Calculated properties

Task: estimate the B2GP-PLYP-D3(BJ)//ωB97X-D3(BJ) result for the gas-phase dissociative electron attachment e⁻ + GaMe3(OMe2) → GaMe3⁻ + Me2O (remark: not checked against measurements).
Answer: thermochemical threshold energy at 0 K 0.75 eV

Q: What does CCSD(T)//ωB97X-D3(BJ) give for dissociative electron ionisation of an isolated SnCl3Br molecule into SnCl3⁺, atomic bromine and 2 outgoing electrons (remark: not checked against measurements)?
A: The thermochemical threshold energy at 0 K is 11.70 eV.

Task: estimate the PBE0-D3(BJ)//ωB97X-D3(BJ) result for gas-phase W(OH)2⁺ production via e⁻ + W(OH)3 → W(OH)2⁺ + OH + 2e⁻ (remark: not checked against measurements; a ground state's spin is unsure).
Answer: thermochemical threshold energy at 0 K 11.23 eV

Task: estimate the ωB97M-V//ωB97X-D3(BJ) result for the gas-phase ion-pair formation e⁻ + POBr2 → POBr⁺ + Br⁻ + e⁻ (remark: not checked against measurements).
Answer: thermochemical threshold energy at 0 K 8.39 eV

Q: What does PBE0-D3(BJ)//ωB97X-D3(BJ) give for the electron-impact fragmentation of CoClBr gas into the cation CoBr⁺ and the atomic anion Cl⁻ (remark: not checked against measurements)?
A: The thermochemical threshold energy at 0 K is 9.12 eV.

Task: estimate the CCSD(T)//ωB97X-D3(BJ) result for the gas-phase dissociative electron attachment e⁻ + FeH2(CO) → FeH(CO) + H⁻ (remark: not checked against measurements; a ground state's spin is unsure).
Answer: thermochemical threshold energy at 0 K 1.14 eV

Task: estimate the r²SCAN-D4//ωB97X-D3(BJ) result for the gas-phase dissociative ionization e⁻ + acnac → CH3C(O)CHC(CH3)N + CH3⁺ + 2 e⁻ (parent molecule: the neutral radical of the 4-methylamino-3-penten-2-onato ligand) (remark: not checked against measurements).
Answer: thermochemical threshold energy at 0 K 12.93 eV

Task: estimate the r²SCAN-D4//ωB97X-D3(BJ) result for the gas-phase ion-pair formation e⁻ + AlMe(OiPr) → AlMe⁺ + OiPr⁻ + e⁻ (remark: not checked against measurements).
Answer: thermochemical threshold energy at 0 K 9.44 eV

Task: estimate the r²SCAN-D4//ωB97X-D3(BJ) result for the gas-phase dissociative electron attachment e⁻ + GaCp → Ga⁻ + Cp (remark: not checked against measurements; an atom's spin-orbit lowering may be too small).
Answer: thermochemical threshold energy at 0 K 3.16 eV

Task: estimate the CCSD(T)//ωB97X-D3(BJ) result for dissociative electron ionisation of an isolated PS2 molecule into PS⁺, atomic sulfur and 2 outgoing electrons (remark: not checked against measurements).
Answer: thermochemical threshold energy at 0 K 10.96 eV

Q: What does B2GP-PLYP-D3(BJ)//ωB97X-D3(BJ) give for the gas-phase electron-impact dissociative ionization CH2FI + e⁻ → F⁺ + CH2I + 2e⁻ (remark: this method's mean absolute error is over its lab check's limit)?
A: The thermochemical threshold energy at 0 K is 21.89 eV.

Task: estimate the B2GP-PLYP-D3(BJ)//ωB97X-D3(BJ) result for the electron-impact fragmentation of VO2(OH) gas into the cation VO(OH)⁺ and the atomic anion O⁻ (remark: not checked against measurements).
Answer: thermochemical threshold energy at 0 K 12.76 eV